Calculated properties

compound	symmetry	case	theory	remark	result
N_O in amorphous In-Zn oxide (In:Zn = 1:5)	-	-	HSE06 (relaxed in HSE06)	a learned potential made the glass; not checked against measurements, and a related check on crystals missed; the sites that gave a value needn't be typical	standard deviation over sites of the reaction energy of filling the O vacancy (from ½N2, charge 0 when empty and -1 when filled, Fermi level at the conduction band minimum) 0.39 eV; standard deviation over sites of the reaction energy of filling the O vacancy (from ½N2, charge +2 when empty and -1 when filled, Fermi level at the conduction band minimum) 0.71 eV
Lu6 Mo1 Sb2	P-62m	geometry optimized at the r²SCAN level	DFT-HSE06	without dispersion, so weakly bound layers or chains may lie too far apart	product ρλ of resistivity and mean free path (constant mean free path, along a) 111 ×10⁻¹⁶ Ω m²; product ρλ of resistivity and mean free path (constant mean free path, along c) 266 ×10⁻¹⁶ Ω m²; product ρλ of resistivity and mean free path (constant mean free path, from the conductivity's mean over directions) 138 ×10⁻¹⁶ Ω m²
a-InGaZnO4 surface, OH coverage 6.9 nm⁻²	-	reaction O-SiHCl2* + H2O → O-SiHCl(OH)* + HCl (co-reactant's ligand exchange; following O-H* + SiHCl3 → O-SiHCl2* + HCl; the grafted Si is bonded to one O of the surface), lateral cell area of 1.16 nm²	ωB97M-V//r²SCAN+rVV10	not checked against measurements; one patch of a glass that a learned potential made	adsorption energy before reaction (negative if bound) -0.72 eV; reaction energy (from the separated reactants to the separated products) -0.16 eV; reaction energy (from the separated reactants to the separated products, at the best site found) -0.34 eV; reaction energy (from the separated reactants to the adsorbed products, before desorption) -0.20 eV; desorption energy of the gaseous product 0.04 eV
the aqueous cleavage of the Si-O bond of Si(OSi(OH)3)2F-OSi(OH)3 (a cluster model of SiO2) by water	-	3 further explicit waters, in pure water, an alternative to the lowest path found, associative path	ωB97M-V/C-PCM//B3LYP-D4	this method missed its lab check	Gibbs energy barrier at 25 °C (largest rise from the reactants or any minimum reached first) 71.4 kJ/mol
bare TiN(100)	-	reaction [C5H7O2]* + TiCl4 → Cl* + [C5H7O2]TiCl3* at a full inhibitor layer of acetylacetone (enol) (bound by Hacac → C5H7O2* + ½ H2; 3.4 per nm²), 1.78 nm² cell, gas at 10 Pa	transition-state theory on rev-vdW-DF2//r²SCAN+rVV10	not checked against measurements; from a constrained structure, not a true saddle; the adsorbed precursor is ionized, so this holds only at about one per cell; the top may be a constrained point on the way into the layer; with estimated vibrations	Arrhenius activation energy of the reaction from the adsorbed state (250 °C) 1.93 eV; log10 of the rate constant of the reaction from the adsorbed state in s⁻¹ (250 °C) -7.1; log10 of the forward rate per site in s⁻¹, ignoring the reverse reaction (250 °C) -12.6
gas-phase electron-impact dissociative ionization e + SiS2 → SiS⁺ + S + 2e	-	-	r²SCAN-D4//ωB97X-D3(BJ)	not checked against measurements	thermochemical threshold energy at 0 K 14.08 eV
HfO2 glass	-	reaction Hf-O + H2 → Hf-H + H-O of one molecule with one Hf-O bond, for cleavage of one 1.92 Å bond selected for a low transition-state energy, where the attacked Hf has 7 O neighbors and the departing O has 2 Hf neighbors, with an Hf–O–Hf angle of 113°	r²SCAN on r²SCAN+rVV10 geometries	barely checked against measurements; a learned potential made the glass; other bonds change too; probably about 0.2 eV too low, to judge by coupled cluster on molecules; the search is unsure in glasses with a metal; the attacked bond doesn't fully break; a higher saddle may lie on the way	transition-state energy (relative to the free gas and the empty glass) 0.74 eV; activation barrier (from the molecule's lowest state beside the bond) 0.65 eV
Rh2Si	Pnma	0.2 at.% excess Rh	RPBE + dilute-defect thermodynamics	the same calculation in r2SCAN missed its lab check on diffusion in compounds	effective activation energy at 300 °C of diffusion by the Rh vacancy, formation plus migration (along c) 3.18 eV; effective activation energy at 300 °C of diffusion by the Si antisite-vacancy pair, formation plus migration (along c) 6.47 eV; effective activation energy at 300 °C of diffusion by the Rh interstitial, formation plus migration (along c) 3.88 eV; effective activation energy at 300 °C of diffusion by the Si interstitial, formation plus migration (along c) 5.50 eV
single Ge_Si defect 5.3 Å beneath the Si-terminated ZrSi2(021) surface	-	axes c < a < b	rev-vdW-DF2	-	height of Ge above the clean surface's top atoms -5.27 Å; displacement of Ge from the lattice site 0.01 Å; distance from Ge to the nearest Si 2.64 Å; distance from Ge to the nearest Zr 2.81 Å; Bader charge of Ge -0.57 e; largest displacement of a host atom 0.06 Å
atomic O adsorbed on bare Si0.5Ge0.5(100), with buckled dimers (p(2×2))	-	θ = 0.82 nm⁻²	ωB97M-V//r²SCAN+rVV10	the same calculation in r2SCAN+rVV10 missed its lab check; one random arrangement of the alloy; a bond of the surface opens	adsorption energy (negative if bound) -6.82 eV; adsorption energy (against half a free O2 molecule) -4.14 eV
the gas-phase ligand exchange SiF4 + Si2H6 → SiHF3 + SiH3SiH2F	-	-	ωB97X-D3(BJ)	-	Si-H distance (new bond in the first product) 1.46 Å; Si-H Mayer bond order (new bond in the first product) 0.97; Hirshfeld charge on the Si in the first product 0.61 e; Si-F distance (new bond in the second product) 1.61 Å; Si-F Mayer bond order (new bond in the second product) 1.06; Hirshfeld charge on the Si at the reaction site in the second product 0.33 e
Ta	Im-3m	randomly placed interstitial H atoms, 12.0 per 100 lattice sites, atoms at rest, averaged over directions	LDA + Kubo-Greenwood on PBEsol geometries	not checked against measurements	residual resistivity 7.8 μΩ cm; residual resistivity per defect concentration 0.65 μΩ cm per % of sites
HfCl3⁻ + CF3 channel of dissociative attachment to Hf(CF3)Cl3 in the gas phase	-	-	ωB97M-V//ωB97X-D3(BJ)	not checked against measurements	thermochemical threshold energy at 0 K 1.89 eV
Ge(100)-p(2×2) + 4.7 Br/nm², adsorbed on the bare buckled-dimer surface	-	removal of one surface atom as GeBr4(g), A = 1.28 nm² per surface cell	rev-vdW-DF2//r²SCAN+rVV10	not checked against measurements; an upper bound	removal energy (at the easiest site found, with any ligands taken from the surface) 3.96 eV
MgO	Fm-3m	interstitial C, neutral, 2 unpaired electrons, 1e20 defects/cm³, 300 K, relaxation-time approximation	HSE06 (partly with r²SCAN force constants) + T-matrix and Boltzmann transport	the same calculation in r2SCAN missed its lab check; leaves out scattering by the defect's spin or reorientation	phonon frequency (below which 50% of the heat is carried) 5.5 THz; phonon mean free path (below which 50% of the heat is carried) 35 nm
Te_Se point defect in suspended monolayer GaSe	-	-	r²SCAN+rVV10	not checked against measurements	formation energy when neutral (from solid Te and solid Se) 0.64 eV
intermediate of the gas-phase silylation Ir(Me-amd)(CO)2 + SiH4 → Ir(SiH3)(CO)2 + HMe-amd	-	singlet, whose only reacting bonds are the old Ir-N and the new Ir-Si; HMe-amd: N,N'-dimethylacetamidine, Me-amd: N,N'-dimethylacetamidinate	ωB97X-D3(BJ)	-	entropy at 298 K and 1 bar relative to the separated reactants -142.8 J/(mol K); Ir-H distance (additional bond between the two reactants) 1.59 Å; Ir-H Mayer bond order (additional bond between the two reactants) 0.85; total Hirshfeld charge on the first reactant's atoms 0.19 e
H_i defect in amorphous In-Ga oxide, cation ratio In:Ga = 2:1	-	180-atom model no. 1	HSE06 (relaxed in HSE06) + transition-state theory with r²SCAN prefactors	a learned potential made the glass; the activation energy is too high, to judge by measurements	activation energy of the defect's diffusivity (charge +1, 100 to 400 °C) 1.23 eV; log10 of the diffusivity's Arrhenius prefactor in cm²/s (charge +1, 100 to 400 °C) -1.6
isolated neutral F–Hf diatomic system	-	lowest state found, E(AB) − E(A) − E(B)	scalar-relativistic PBE0	not checked against measurements; lacks spin-orbit coupling, which matters here	interaction energy (1.4 Å apart) 0.299 eV; interaction energy (1.5 Å apart) -3.286 eV; interaction energy (1.6 Å apart) -5.319 eV
rocksalt MgO with 2 Mg replaced by Be in a supercell of 16 formula units	-	(001)-oriented film, +2% biaxial epitaxial strain, one SQS supercell, P1 symmetry, apc ≤ bpc	DFT (LDA)	not checked against measurements; includes local shifts around the defects	mean polar displacement of Mg along a 0.032 Å; mean polar displacement of Mg along b 0.017 Å; mean polar displacement of Mg along c 0.021 Å; ionic polarization from formal charges 19.7 μC/cm²
isolated neutral Ni–Zr diatomic system	-	lowest state found, E(AB) − E(A) − E(B)	scalar-relativistic PBE0	not checked against measurements	interaction energy (1.2 Å apart) 36.52 eV; interaction energy (1.3 Å apart) 20.99 eV; interaction energy (1.4 Å apart) 11.54 eV; interaction energy (1.5 Å apart) 5.807 eV; interaction energy (1.6 Å apart) 2.352 eV; interaction energy (1.8 Å apart) -0.917 eV
AlMeCl2 adsorbed on bare monoclinic ZrO2(-111)	-	molecularly adsorbed at 0.75 per nm²	r²SCAN+rVV10	-	shortest bond from adsorbate Cl to surface Zr 2.76 Å; shortest bond from adsorbate Al to surface O 1.75 Å; largest change in Al-Cl bond length on adsorption 0.153 Å; largest change in Al-C bond length on adsorption 0.009 Å; largest change in C-H bond length on adsorption 0.004 Å
the aqueous cleavage of the Si-N bond of Si(OH)F2-NHSiH3 (a cluster model of silicon nitride) by H3PO4	-	3 further explicit waters, etchant at 1 mol/L, associative path	ωB97M-V/C-PCM//B3LYP-D4	this method missed its lab check; no saddle was found, so a constrained structure stands in for it	Gibbs energy of the third transition state relative to the separated reactants (Si-N breaks, 25 °C) 30.8 kJ/mol
beta-Ga2O3	C2/m	interstitial Au, in the growth that favours it most, with chemical potentials relative to the elements of 0 eV for Au	r²SCAN with HSE06 band edges	a lower state may be missing; not checked against measurements	formation energy with Fermi level at valence band top (charge +2) 1.06 eV; formation energy with Fermi level at valence band top (charge +1) 2.05 eV; formation energy with Fermi level in mid gap 4.15 eV